Simulation summary

[hybrid DFT (HSE06)] MgCd2Zn2O5 (space group I-4m2): calculated bandgap energy = 1.93 eV
[DFT (r2SCAN)] cubic Pd₃Sb (space group Pm3̄m), lattice parameters set to Ni₃Sb values: bulk elastic modulus = 548 GPa
[DFT (r2SCAN)] Sn3Si2 (space group R-3m), -2% biaxial strain in the (0001) plane: DOS within ~0.2 eV of E_F = 0.067 states/eV per atom, strain energy = 9.781 meV per atom, average in-plane stress (tensile positive) = -2.736 GPa
[DFT (r2SCAN)] MnPdN2 (space group I-42d), -2.4% uniaxial strain along [100]: c-axis length = 8.531 Å, volumetric mass density = 7.102 g cm⁻³, mean distance to the closest neighbouring atom = 1.851 Å, smallest first-neighbour distance of nitrogen = 1.764 Å, first-shell N bond distance (max.) = 1.781 Å, mean transverse strain ε_trans = 1.106 %
[DFT-PBEsol] tetragonal Ca₂N₅Zr₂ (space group P4/mmm) (remark: without LO-TO splitting): highest Γ-point phonon frequency = 757 cm^-1
[hybrid DFT (HSE06)] HfZrTi2Nb4Ge4 (space group Amm2): DOS within ~0.4 eV of E_F = 0.395 states/eV per atom
[B1WC] PbSnTe2 (space group C2/m): calculated bandgap energy = 0.89 eV
[hybrid DFT (HSE06)] monoclinic CoGe₂Zr₂ (space group C2/m), under 15 GPa pressure: DOS within ~0.2 eV of E_F = 0.359 states/eV per atom
[HSE06+D3] triclinic C₁₀H₁₂As₂O₄ (space group P1̄): calculated minimum direct band gap = 5.007 eV
[DFT-PBEsol] monoclinic Ni₃Si₄ (space group C2/m), (010) biaxial strain, ε = +2.4% (remark: doubtful: the k-mesh, or the interpolation on it, may be too coarse): DOS within ~0.2 eV of E_F = 0.320 states/eV per atom
[BLYP] orthorhombic Mg₂O₅Zn₃ (space group Imm2), (001) plane strained biaxially by -4.5%, remaining dimensions unchanged: electron effective mass = 0.28 m_e
[optB88-vdW] pyrite-type P₂Pt (space group Pa3̄): Hill-averaged shear modulus G_H = 118.5 GPa, modulus of elasticity (Hill average) = 287.9 GPa, C11 = 384.9 GPa, C12 = 59.21 GPa, C44 = 95.65 GPa
[DFT-PBEsol] tetragonal Al₂CuIr₄Mn (space group P4/mmm): heat of formation = -0.47 eV atom⁻¹
[hybrid DFT (HSE06)] rhombohedral Ga₄In₃N₇ (space group R3m): heat of formation = 0.14 eV atom⁻¹
[SevenNet-0 (machine-learned potential)] tetragonal Co₃FeTi₄ (space group P4/mmm): Hill-averaged shear modulus G_H = 39.31 GPa, modulus of elasticity (Hill average) = 109.9 GPa, C11 = 218.4 GPa, C12 = 158.6 GPa, C13 = 160.2 GPa, C33 = 222.7 GPa
[EAM (force field)] monoclinic CoFe₂Pd₃ (space group P2/m): Hill-averaged shear modulus G_H = 57.61 GPa, modulus of elasticity (Hill average) = 156.4 GPa, ν_VRH = 0.357, v_L (polycrystal) = 5.042 km s⁻¹, isotropic aggregate V_S = 2.375 km s⁻¹, Debye characteristic temperature from elastic data = 336.1 K
[Hartree-Fock] hexagonal Br₃Lu (space group P6₃/m): calculated bandgap energy = 11.43 eV
[DFT-PBEsol] orthorhombic AlCu₂InSe₄ (space group Aem2): heat of formation = -0.47 eV atom⁻¹
[MS2] D019 WIr3 (space group P63/mmc), +1.6% biaxial strain in the (11-20) plane: DOS within ~0.2 eV of E_F = 0.552 states/eV per atom
[HSE06+D3] triclinic C₆H₄F₈N₂O₆ (space group P1̄), -0.5% uniaxial deformation along [100]: calculated bandgap energy = 6.37 eV
[vdW-DF-cx] PbSrPBr (space group R3m), +0.5% uniaxial strain along [1-100]: electron effective mass = 0.28 m_e
[hybrid DFT (HSE06)] orthorhombic Ag₃F₇Fe (space group Cmmm), [100], [001] shear strain component = +1.8%: net spin moment = 0.36 μ_B/atom
[EAM (force field)] orthorhombic FeNiPdPt (space group Pmm2), (100) biaxial strain, ε = -1.2%: strain energy = 2.002 meV per atom, average in-plane stress (tensile positive) = -2.141 GPa
[B3LYP] hexagonal CuSb₃Sr₂Zn₂ (space group P6₃/mmc), under 0.5 GPa pressure (remark: doubtful): calculated bandgap energy = 0.19 eV